r2SCAN+rVV10 predicts that C8H11ClCoN3O5P (space group C2/m) has an electron m* (∥ b) of 7.7 m_e. r2SCAN+U predicts that F6Tl2V (space group Immm, #71) has an electron m* (∥ b) of 7.1 m_e, an effective electron mass in the c direction of 8.4 m_e and an electron effective mass along a of 10 m_e. r2SCAN gives K2IrCl4F2 (space group I4/mmm) an effective electron mass in the c direction of 29 m_e. r2SCAN+rVV10 predicts that CsI4KSn (space group I4mm, #107) has a mn* parallel to the (001) plane of 0.15 m_e and an effective electron mass in the c direction of 8.8 m_e. r2SCAN+rVV10 predicts that ClCuO2Ra2 (space group R-3m, #166) has a mn* parallel to the (001) plane of 0.63 m_e and an effective electron mass in the c direction of 0.53 m_e. r2SCAN predicts that Na3U2TaN6 (space group C2/m) has a conduction-band effective mass at 7° from the a axis of 1.0 m_e, an electron m* (∥ b) of 1.0 m_e and an electron effective mass at 7° from c* of 13 m_e. r2SCAN+rVV10 predicts that Br4I2Rb2Sn (space group I4/m, #87) has a mn* parallel to the (001) plane of 0.52 m_e and an effective electron mass in the c direction of 0.32 m_e. r2SCAN gives H4HgP2 (space group Cc, #9) a conduction-band effective mass 6° off the bc-plane normal of 0.32 m_e, an electron m* (∥ b) of 0.92 m_e and a me* at 6° from c of 1.8 m_e. r2SCAN+rVV10 predicts that CsO4PbTa (space group P21/m, #11) has a conduction-band effective mass at 7° from the a axis of 0.44 m_e, an electron m* (∥ b) of 0.52 m_e and an electron effective mass at 7° from c* of 2.4 m_e. r2SCAN+rVV10 predicts that Ba2In2Se5 (space group Pbca) has an electron effective mass along a of 0.27 m_e, an electron m* (∥ b) of 0.29 m_e and an effective electron mass in the c direction of 0.34 m_e. r2SCAN+rVV10 predicts that Rb5SbO4Cl2 (space group Amm2) has an electron m* (∥ b) of 0.51 m_e, an effective electron mass in the c direction of 0.55 m_e and an electron effective mass along a of 0.62 m_e. r2SCAN gives raspite-type lead(II) tungstate a me* at 8° from c of 1.7 m_e, an electron m* (∥ b) of 5.6 m_e and a conduction-band effective mass 8° off the bc-plane normal of 13 m_e. r2SCAN+rVV10 predicts that C21H14O5 (space group P-1) has a me* at 7° from [110] of 1.9 m_e, a me* at 10° from [1−10] of 3.3 m_e and an electron effective mass at 7° from c* of 8.9 m_e. r2SCAN gives BaO2Pd (space group Cmcm, #63) an effective electron mass in the c direction of 0.70 m_e, an electron effective mass along a of 1.1 m_e and an electron m* (∥ b) of 44 m_e. r2SCAN predicts that Cs2BaSrF6 (space group P21/c) has a conduction-band effective mass at 6° from the a axis of 0.50 m_e and an electron mass transverse to that direction of 0.48 m_e. r2SCAN+U gives AtNiO6Ra (space group C2, #5) a me* at 22° from [101] of 1.6 m_e, an electron m* (∥ b) of 3.9 m_e and a me* at 15° from [10−1] of 7.5 m_e. r2SCAN predicts that Fe2N4Sr3 (space group Pnna, #52) has an electron m* (∥ b) of 9.7 m_e, an electron effective mass along a of 14 m_e and an effective electron mass in the c direction of 25 m_e. r2SCAN predicts that NaLiHfO3 (space group C2/c) has a me* at 8° from [101] of 0.57 m_e, an electron m* (∥ b) of 0.76 m_e and a me* at 5° from [10−1] of 2.2 m_e. r2SCAN+rVV10 predicts that gamma-selenious anhydride (space group Pmc21, #26) has an electron effective mass along a of 0.46 m_e, an electron m* (∥ b) of 1.4 m_e and an effective electron mass in the c direction of 7.4 m_e. r2SCAN gives La2Ce2O5Se2 (space group I4/mmm) a mn* parallel to the (001) plane of 43 m_e. r2SCAN+U+rVV10 predicts that Cs2WOCl5 (space group I4mm) has a mn* parallel to the (001) plane of 9.0 m_e and an effective electron mass in the c direction of 4.1 m_e. r2SCAN+rVV10 predicts that C2H2N6 (space group P21/c) has a me* at 15° from c of 4.1 m_e, an electron m* (∥ b) of 6.0 m_e and a conduction-band effective mass 15° off the bc-plane normal of 12 m_e. r2SCAN predicts that scheelite europium(III) vanadate has a mn* parallel to the (001) plane of 14 m_e and an effective electron mass in the c direction of 16 m_e. r2SCAN+U predicts that F4In2V (space group I4/mmm, #139) has a mn* parallel to the (001) plane of 0.43 m_e and an effective electron mass in the c direction of 0.56 m_e.